Computed values

trigonal barium silicide, -3% biaxial strain in the (0001) plane
functional: PET-MAD-S 1.6 (machine-learned potential)
lowest optical phonon frequency at Γ (imaginary shown as negative): 133.3 cm⁻¹